PBEsol gives tetragonal Sn2TiO4 [P4_2/mbc, tetragonal] (+3% (001) biaxial strain) an average electron effective mass of 1.04 m_e.

r2SCAN predicts that orthorhombic WAu3 [Pmmn, orthorhombic] (+0.75% [010] uniaxial strain) has a maximum first-shell W–neighbour separation r_max of 3.030 Å and a ⟨ε⊥⟩ of -0.281 %.

r2SCAN predicts that trigonal AsAlNSb [P3m1, trigonal] (remark: doubtful) has a refractive index at a wavelength of 589 nm of 3.532.

LDA predicts that tetragonal MgAu2GeSe4 [I-42m, tetragonal] (remark: doubtful: it includes the strain energy of another functional's geometry) has a ΔHf of -0.29 eV per atom.

MACE-MPA-0 (machine-learned potential) predicts that rhombohedral In3Al4P4Sb3 [R3m, rhombohedral] has an elastic constant C44 of 15.06 GPa, a ν (Hill average) of 0.356, an empirically predicted hardness HV of 2.938 GPa, a longitudinal acoustic velocity (polycrystalline average) of 4.524 km s⁻¹, a polycrystalline transverse sound velocity of 2.138 km s⁻¹ and a Debye characteristic temperature from elastic data of 241.0 K.

Experiment gives TiNi3 (P63/mmc) a formation enthalpy of -138.8 kJ/mol (298 K). r2SCAN+rVV10 predicts that TiNi3 [Pmmn] has a ΔHf of -0.41 eV per atom.

r2SCAN+D3(BJ) predicts that monoclinic C2H3AuClN [P2_1/m, monoclinic] (1 GPa) (remark: without LO-TO splitting) has a highest-frequency Γ mode without LO–TO splitting of 3123 cm-1.

LDA gives orthorhombic Cl3F [Cmc2_1, orthorhombic] (remark: doubtful: it includes the strain energy of another functional's geometry) a ΔHf of -0.38 eV per atom.

GW (G0W0 from r2SCAN) predicts that rhombohedral GaBPAs [R3m, rhombohedral] (-1.2% (0001) biaxial strain) has a calculated energy gap of 1.32 eV.

r2SCAN gives trigonal Cr2FeCo9N3 [P-3m1, trigonal] a ΔHf of 0.00 eV per atom.

MACE-MPA-0 (machine-learned potential) predicts that monoclinic PdIn [C2/m, monoclinic] has a Hill-averaged shear modulus GH of 37.39 GPa, an isotropic Young's modulus in the Voigt–Reuss–Hill (VRH) scheme of 99.00 GPa, an energy relative to the CsCl-type phase of -8.21 meV/atom, a ν (Hill average) of 0.324, a longitudinal acoustic velocity (polycrystalline average) of 3.885 km s⁻¹ and a polycrystalline transverse sound velocity of 1.983 km s⁻¹.

r2SCAN gives cubic Co2LiSi [Fm-3m, cubic] (cell parameters taken from Co2FeSi) a net magnetization of 0.00 μ_B/atom.